First-principles data

- reaction H2* → 2 H* on Ru(0001) precovered with 1.3 dmbd per nm², 1.59 nm² cell, dmbd: 2,3-dimethylbutadiene: rev-vdW-DF2 (remark: this method missed its lab check on clean surfaces' barriers; the clean surface's cell may differ in width) transition-state energy relative to that on the clean surface, both referenced to the gas phase 0.03 eV
- reaction MoF* → Mo* + F* on Mo(110) precovered with 10.7 F per nm², periodic surface cell of 1.12 square nanometres: rev-vdW-DF2 (remark: this method missed its lab check on clean surfaces' barriers; the layer has a lower arrangement that the search missed; the saddle has no imaginary mode on a rigid slab; the layer rearranges into a higher form than its reference, and a lower one may exist) transition-state energy relative to that on the clean surface, both referenced to the gas phase 0.57 eV
- the reaction BH3* → BH2* + H* on Rh(111) precovered with 1.3 acac per nm², 1.57 nm² cell, acac: acetylacetonate: RPBE//rev-vdW-DF2 (remark: the clean surface's cell may differ in width) transition-state energy relative to that on the clean surface, both referenced to the gas phase 0.07 eV